Formula & Space group & Functional & Refractive index n & Birefringence Δn & experimental value \\
\hline
MgIn$_2$Se$_4$ & P$\bar{1}$ & r2SCAN, of the electrons alone, at long wavelengths & 2.451 & 0.124 & - \\
Ca2WO5 & P21/c & HSE06, of the electrons alone, at long wavelengths & 1.957 & 0.035 & - \\
Na$_3$LiWO$_5$ & P$\bar{1}$ & r2SCAN, of the electrons alone, at long wavelengths & 1.791 & 0.085 & - \\
stibnite (Sb$_2$S$_3$) & - & r2SCAN, of the electrons alone, at long wavelengths & 3.155 & 0.946 & refractive index = 4.49 (stibnite, at 589.3 nm, lower of two directional values), size of the birefringence = 0.75 (stibnite, single crystal, at 589 nm, difference of two measured principal indices) \\
ThOBr$_2$ & P6$_3$/mmc & r2SCAN, of the electrons alone, at long wavelengths & 1.985 & 0.237 & - \\
Ca3(SeO3)2Cl2 & C2/m & r2SCAN, of the electrons alone, at long wavelengths & 1.706 & 0.066 & - \\
scheelite-type CaMoO$_4$ & I4$_1$/a & r2SCAN, of the electrons alone, at long wavelengths & 1.935 & 0.003 & refractive index = 1.974 (powellite, tetragonal, at 589 nm), size of the birefringence = 0.011 (powellite, at 589 nm) \\
Rb2LiAlF6 & Fm-3m & PBEsol, of the electrons alone, at long wavelengths & 1.489 & 0.000 & - \\